DFT results

- AgGaO4Sr2 (P4/mmm): MS2 calculated smallest valence-to-conduction band gap at the same k-point 1.924 eV